Simulation summary

bare W(110), S atom (bonded to 2 C, and to W of the surface) of intact adsorbed thiophene, coverage 0.88 per nm² by PBEsol ΔSCF on r²SCAN+rVV10 geometries (remark: not checked against measurements; at best metastable, as a reacted form is lower) -> core-level S 2p3/2 binding-energy shift (relative to S bonded to 2 C in gaseous thiophene, after adding the adsorbate-free surface's work function) -1.64 eV
fluorinated α-Al2O3(0001), with 10.2 F per nm², reaction Al(OCH3)3* → Al vacancy + Al(OCH3)3(g) at a top Al atom (originally bonded to 3 F and 3 O), in a rebuilt form of the surface, 1.37 nm² cell by r²SCAN+rVV10 (remark: not checked against measurements; the starting site has a lower form; the surface has many rebuilt forms, and lower ones may exist) -> desorption energy of the etch product 6.89 eV